DFT results

When K2LaYS4 (P2/m) is calculated with r2SCAN+rVV10, the hole mass (at 4° from a) is 0.75 m_e, the hole mass (along b) is 0.97 m_e and the hole mass (at 4° from the normal to the ab plane) is 3.7 m_e.
We ran HSE06 on EuThSi2O7 (C2) and found that its calculated least direct gap is 2.42 eV and its calculated band gap with spin-orbit coupling is 2.15 eV.
We ran r²SCAN on Ca5MnN5 (Pbcm) and found that its energy above hull is 0.0 meV/atom, its cohesive energy is 4.44 eV/atom and its density is 3.26 g/cm³.
When orthorhombic vanadium dioxide (VO$_2$) (Pnma, no. 62) is calculated with r2SCAN+U, the mean electron mass is 4.30 m_e.
We ran r²SCAN on tetragonal AlH$_5$Rb$_2$ (P4/mmm, no. 123) and found that its field gradient Vzz (Rb) is -4.07 ×10²¹ V/m², its field gradient's asymmetry (Rb) is 0.66, its quadrupole coupling size (Rb) is 13.1 MHz, its highest NQR line (Rb) is 7.03 MHz, its field gradient Vzz (Al) is 3.67 ×10²¹ V/m² and its field gradient's asymmetry (Al) is 0.00.
We ran r²SCAN on tetragonal Ag$_4$Au$_5$Zn (P4/mmm, no. 123) and found that its unscreened plasma energy of free electrons is 8.18 eV, its least unscreened plasma energy over polarisations is 7.59 eV, its plasmonic quality −ε1/ε2 at 633 nm is 5.3, its sunlight absorbed by an opaque piece is 16 %, its daylight through a 10 nm film is 52 % and its width of hyperbolic range is 0.00 eV.
When orthorhombic InSe$_2$ (Cmcm, no. 63) is calculated with r²SCAN, the volume is 25 Å³/atom.
When cubic CrDy$_4$Ga$_{12}$ (Im$\bar{3}$m, no. 229) is calculated with r²SCAN (remark: metallic, and in good metals electrons carry most of the heat), the bulk over shear modulus is 1.59, the longitudinal sound speed is 4.29 km/s, the transverse sound speed is 2.51 km/s, the mean sound speed is 2.78 km/s, the Debye temperature is 313 K and the minimum lattice thermal conductivity is 0.74 W/(m K).
When orthorhombic AgAu$_2$In$_2$ (Pmmn, no. 59) is calculated with r²SCAN, the nearest neighbours (Au–In) is 2.75 Å and the nearest neighbours (Ag–Au) is 2.84 Å.
When orthorhombic BeMnTe$_3$Tl (Cmcm, no. 63) is calculated with r2SCAN+rVV10, the magnetisation is 0.29 T and the spin polarisation at Fermi level is 92 %.
We ran r²SCAN on cubic CoRhTi$_2$ (Fm$\bar{3}$m, no. 225) and found that its wavelength (dip in reflectance) is 730 nm and its reflectance (dip in reflectance) is 44 %.
When ZrF (R-3m) is calculated with r2SCAN+rVV10, the field gradient Vzz (Zr) is 3.86 ×10²¹ V/m², the field gradient's asymmetry (Zr) is 0.00, the quadrupole coupling size (Zr) is 16.4 MHz, the highest NQR line (Zr) is 4.92 MHz, the field gradient Vzz (F) is -2.10 ×10²¹ V/m² and the field gradient's asymmetry (F) is 0.00.